Calculated properties

Compound & Symmetry & Case & Theory & Remark & Result \\
\hline
CoFeB₂ & I-4m2, #119 & - & DFT-PBEsol & - & average DOS within approximately ±0.2 eV of the Fermi level 0.542 states/eV per atom; near-EF spin polarization -47.17 %; largest local magnetic moment (spin contribution) 1.591 μB \\
NiLi & Pm-3m, #221 & - & LAK & - & average vF 4.785 10⁵ m/s \\
Ge₂V₂Te₅ & P-3m1, #164 & biaxially strained by -1% in the (0001) plane & rVV10 & - & lattice constant a 4.082 angstrom; unit cell dimension c 16.77 angstrom; crystallographic density Dx 6.074 g/cm^3; mean distance to the closest neighbouring atom 2.860 angstrom; shortest Ge nearest-neighbour distance 2.978 angstrom; maximum first-shell bond length around germanium 3.010 angstrom \\
Bi2S3 & - & sheet & DFT (r2SCAN) & - & ionisation energy 6.65 eV \\
Ni₂NbHf & P4/mmm, #123 & - & SevenNet-l3i5 (machine-learned potential) & - & C44 28.02 GPa; ν_VRH 0.423; polycrystalline longitudinal sound velocity 4.480 km/s; isotropic aggregate VS 1.635 km/s; θD from the mean sound velocity 221.7 K \\
β-Zr₂N₂S & - & +1.5% shear, axes [1-100] and [11-20] & DFT (LDA) & - & effective mass of electrons 0.42 m0 \\
ordered Sn₀.₅Si₀.₅O₂ & Cmmm, #65 & +2.25% shear, axes [100] and [010] & DFT-PBEsol & - & softest optical mode frequency at q = 0 (negative if unstable) 138.2 cm-1 \\
MoTa & Cmmm, #65 & - & DFT (LDA) & - & calculated electronic band gap 0.00 eV \\
ZnPtLa₂ & P4/mmm, #123 & - & PET-OMat-S (machine-learned potential) & - & V/N 25.9 Å3/atom \\
InLuLa₂O₆ & R3, #146 & - & DFT (r2SCAN) & - & hole conductivity effective mass (directional harmonic mean) 1.835 m0 \\
Au₂PdPt & P2/m, #10 & - & DFT-PBEsol & - & lattice constant a 4.876 angstrom; b-axis length 2.817 angstrom; unit cell dimension c 13.81 angstrom; crystallographic density Dx 18.27 g/cm^3; mean distance to the closest neighbouring atom 2.811 angstrom; β (conventional cell) 90.05 degrees \\
GaIn₂ScO₆ & R3, #146 & - & hybrid DFT (HSE06) & - & calculated electronic band gap 3.70 eV \\
BiGaO₄ & P3₁21, #152 & biaxially strained by +3% in the (0001) plane & DFT (r2SCAN) & - & calculated electronic band gap 1.32 eV \\
Rh₉Gd₂B₄C₂ & P6/mmm, #191 & - & PBE+U & - & formation energy per atom -0.41 eV/atom \\
NiCoTiSi₂ & I-4m2, #119 & - & DFT-PBE & - & average DOS within approximately ±0.2 eV of the Fermi level 0.787 states/eV per atom \\
Pd₃Co₃Mn₂ & P-4m2, #115 & - & revTPSS & - & total magnetic moment per atom 1.70 μB/atom \\
NiPtMn₂ & P4/mmm, #123 & - & DFT (LDA) & not the ground state; doubtful: it includes the strain energy of another functional's geometry & formation energy per atom 0.07 eV/atom \\
zirconium ditelluride (ZrTe₂) & Cmc2₁, #36 & - & PBE+D3(BJ) & - & V/N 29.1 Å3/atom \\
cubic Laves phase lanthanum dialuminide & Fd-3m, #227 & - & DFT (r2SCAN) & - & V/N 22.4 Å3/atom \\
Bi₂GaTl & P4/mmm, #123 & under 1.5 GPa pressure & DFT (LDA) & - & calculated electronic band gap 0.00 eV \\
GaCo & R-3m, #166 & - & DFT-PBEsol & - & average DOS within approximately ±0.2 eV of the Fermi level 0.772 states/eV per atom; average vF 3.702 10⁵ m/s; near-EF spin polarization -43.33 %; largest local magnetic moment (spin contribution) 0.748 μB \\
BiRb₃ & Fm-3m, #225 & under 2 GPa pressure & MACE-MPA-0 (machine-learned potential) & - & V/N 40.5 Å3/atom \\
AlYN₂ & C2/m, #12 & - & DFT (r2SCAN) & - & calculated electronic band gap 2.34 eV \\
CdAs2 & I4122 & +3% biaxial strain in the (001) plane & DFT-PBEsol & - & V/N 25.4 Å3/atom \\